Computed values

| Compound | Space group | Case | Functional | Remark | Result |
|---|---|---|---|---|---|
| LaIr3Ge2 | P6/mmm | r2SCAN structure | LAK | - | ballistic conductance per unit area across the (0001) plane 0.717 ×10¹⁵ S/m²; ballistic conductance per unit area across the (10-10) plane 0.248 ×10¹⁵ S/m²; ballistic conductance per unit area across the (11-20) plane 0.250 ×10¹⁵ S/m²; ballistic conductance per unit area across the (10-11) plane 0.603 ×10¹⁵ S/m² |
| Ga/GaS monolayer with one upper-face S monovacancy (one Ga atom, no substrate) | - | adsorption geometry, approach from the underside | r²SCAN+rVV10 | - | q_Bader(Ga) 0.68 e; atomic moment of gallium by Hirshfeld analysis 0.00 μ_B; net spin moment 1 μ_B; nearest-neighbor Ga–S distance 2.72 angstrom |
| amorphous SiO2 of low density | - | reaction Si-O + H2O → Si-OH + H-O of one molecule with one Si-O bond, at one 1.63 Å bond picked as typical, with the attacked Si bonded to 4 O, and the leaving O to 2 Si at an angle of 136° to the bond, in the product | r²SCAN+rVV10 | the glass is a bond-switching model | interatomic distance from the attacked Si center to the leaving-group O 3.60 angstrom; separation between the Si under attack and the incoming molecule's O 1.63 angstrom; d(O_molecule–H_transferred) 1.63 angstrom; leaving O–transferred H separation 0.98 angstrom |
| bixbyite In2O3 | Ia-3 | Al on In's site, S6-symmetric In site, neutral, 1e20 defects/cm³ | r²SCAN + T-matrix and Boltzmann transport | this method missed its lab check | κph at 300 K for a 20 nm phonon-boundary scattering length 3.61 W/(m K); κph at 300 K for a 100 nm phonon-boundary scattering length 6.01 W/(m K); κph at 300 K for a 1000 nm phonon-boundary scattering length 10.1 W/(m K) |
| CH3C(CH2)CH3 adsorbate on Mo(110) | - | - | optB88-vdW//rev-vdW-DF2 | the same calculation in rev-vdW-DF2 missed its lab check | adsorption energy ΔE_ads (exothermic negative) -1.51 eV; formation energy relative to CH4(g) and H2(g) 1.76 eV |
| decomposition of adsorbed SiHBr to adsorbed SiBr and adsorbed H on silicon-terminated TiSi(210) (indexed with b < c < a) | - | - | r²SCAN+rVV10//rev-vdW-DF2 | the same calculation in rev-vdW-DF2 missed its lab check | Ea from the adsorbed reactant 0.54 eV |
| gaseous MoMeF2 | - | name: difluoro(methyl)molybdenum | ωB97M-V without VV10//ωB97X-D3(BJ) | - | magnitude of the dipole moment 1.66 D |
| V_O defect in the interface region of a-SiO2 on a-InGaZnO4, interface model 2 | - | a-InGaZnO4 side, 4.4 Å from interface 2, local coordination 1 Ga + 1 In + 1 Zn | r2SCAN | one site in one model; one charge is only metastable; the defect moves or rebonds away from this site; a nearby site is lower; a lower state of another sort isn't counted; not converged with the cell's size; a lower structure may be missing; the same calculation in HSE06 missed its lab check | (+2/+1) charge transition level above the VBM of amorphous InGaZnO4 2.95 eV |
| cyclo[CH(Si)CHCHCHCH] adsorbed on Ni/Si-terminated NiSi(010) (axes b < a < c) | - | - | r²SCAN+rVV10//rev-vdW-DF2 | the same calculation in rev-vdW-DF2 missed its lab check | formation energy taking SiH4(g), CH4(g) and H2(g) as reference states 4.97 eV |
| Cu interstitial in a-HfO2 | - | most stable site in each amorphous cell, cell-averaged | HSE06 on r²SCAN geometries | not checked against measurements; a learned potential made the glass; charge or spin leaves the guest in some cells | (+1/-1) thermodynamic transition level above the valence band edge 4.27 eV |
| La–Os pair (neutral atoms, isolated) | - | lowest-energy spin-unrestricted solution found | scalar-relativistic r²SCAN | - | Nα − Nβ at R = 0.9 Å 1; Nα − Nβ at R = 1 Å 1; Nα − Nβ at R = 1.1 Å 1; Nα − Nβ at R = 1.2 Å 1; Nα − Nβ at R = 1.3 Å 1; Nα − Nβ at R = 1.4 Å 1 |
| HfZrO4 | Cmmm | F_O center, 4g site, 1 × Hf + 2 × Zr at avg. 2.10 Å | r2SCAN | - | Bader charge of the F atom in charge state +1 -0.82 e |
| Ir5 cluster adsorbed on clean alpha-Al2O3(0001) | - | no reaction with the surface | r²SCAN+rVV10 | this method missed its lab check; the program warned about an electronic state; the flat form isn't level | energy of the heaped or upright form less the flat-lying form -0.21 eV |
| reactant complex of the gas-phase reaction Zr(N(CH3)2)4 + Si(NH2)4 → Zr(NHSi(NH2)3)(N(CH3)2)3 + HN(CH3)2 | - | singlet; second reactant: a molecular model of an amino group; surface modeled: silicon nitride | ωB97X-D3(BJ) | - | H-N internuclear distance for the bond formed in going from reactants to products 2.68 angstrom; Mayer bond order of the new H–N bond made by the reaction 0.00 |
| aqueous cleavage of the Si-O bond of SiF-O at a corner of the cage Si4O6, whose other corners bear H (a cluster model of SiO2) by HF | - | associative alternative to the lowest reaction path identified, at 1 M etchant with 3 more explicit waters | PBE0-D3(BJ)/SMD//B3LYP-D4 | this method missed its lab check; rough, as a constrained structure stands in for a saddle | ΔG‡(25 °C, largest rise from reactants or any earlier minimum) 44.9 kJ/mol |
| CH3N(C)CH2 on Ni-terminated δ-Ni2Si(100), axes b < a < c | - | - | RPBE//rev-vdW-DF2 | the same calculation in rev-vdW-DF2 missed its lab check | formation energy taking CH4(g), NH3(g) and H2(g) as reference states 5.24 eV |